Simulation summary

* MgC2 (magnesium acetylide) (space group P4_2/mnm, no. 136), (001) plane strained biaxially by +1.6%: HSE06+BSE reflectance at 589 nm 12.53 %, refractive index at 589 nm 2.096